Calculated properties

Calculations on a neutral H interstitial in Zn2TiO4 in P4322 (28-atom cell) with r2SCAN yield a total spin moment m<sub>s</sub> of the cell of 1 μB and a maximum site-projected spin moment of 0.472 μB.
With WC, we obtain for a neutral Ga interstitial in GaAlN2 in P3m1 (36-atom cell) (remark: doubtful) a total spin moment m<sub>s</sub> of the cell of 0.000 μB and a maximum site-projected spin moment of 0.000 μB.
Calculations on Cu<sub>Pt</sub> in Ti<sub>2</sub>Pt<sub>2</sub>SiGe in P-4m2, No. 115 (on 1 of 8 sublattice sites) with r2SCAN yield a total spin moment m<sub>s</sub> of the cell of 0.969 μB and a maximum site-projected spin moment of 0.149 μB.
Calculations on neutral Ru<sub>P</sub> (site 1 of 6) in beta-ruthenium tetraphosphide (calculated in a cell of 30 atoms) with r2SCAN yield a total spin moment m<sub>s</sub> of the cell of 1 μB and a maximum site-projected spin moment of 0.474 μB.
Calculations on a neutral Sc vacancy in ScAlCTe in R3m (28-atom cell) with PBE yield a total spin moment m<sub>s</sub> of the cell of 3 μB and a maximum site-projected spin moment of 0.279 μB.
With r2SCAN, we obtain for Fe<sub>Co</sub> in rutile cobalt difluoride ((001)-oriented, in-plane biaxial strain of -1.6%, 1 of 8 sites doped) a total spin moment m<sub>s</sub> of the cell of 25 μB and a maximum site-projected spin moment of 3.409 μB.
With PBE+D3, we obtain for Cd<sub>Ga</sub> in InGaSe<sub>2</sub> in P-6m2, No. 187 (on 1 of 8 sublattice sites) (remark: doubtful) a total spin moment m<sub>s</sub> of the cell of 0.000 μB and a maximum site-projected spin moment of 0.000 μB.
Calculations on a neutral P interstitial in GaAl5P3As3 in P3m1 (48-atom cell) with r2SCAN (remark: doubtful: two programs disagree under PBEsol) yield a total spin moment m<sub>s</sub> of the cell of 1 μB.
Calculations on a neutral In vacancy in CdInGaO4 in Imma (28-atom cell) with PBEsol yield a total spin moment m<sub>s</sub> of the cell of 3 μB and a maximum site-projected spin moment of 0.427 μB.
Calculations on Pt<sub>Au</sub> in rubidium auride in Pm-3m, No. 221 (25% Pt substitution) with r2SCAN (remark: doubtful: the moment doesn't fit the electron count, so bands are partly filled on this k-mesh) yield a total spin moment m<sub>s</sub> of the cell of 0.846 μB and a maximum site-projected spin moment of 0.684 μB.
Calculations on C<sub>P</sub> (next to 3 Al and 1 Ga) in Ga<sub>3</sub>Al<sub>3</sub>P<sub>2</sub>N<sub>4</sub> in Cm, No. 8 (on 1 of 6 sublattice sites) with PBEsol (remark: doubtful: the moment doesn't fit the electron count, so bands are partly filled on this k-mesh) yield a total spin moment m<sub>s</sub> of the cell of 0.893 μB and a maximum site-projected spin moment of 0.147 μB.
Calculations on C<sub>N</sub> in hexagonal indium mononitride (25% C substitution) with r2SCAN (remark: doubtful) yield a total spin moment m<sub>s</sub> of the cell of 0.333 μB and a maximum site-projected spin moment of 0.163 μB.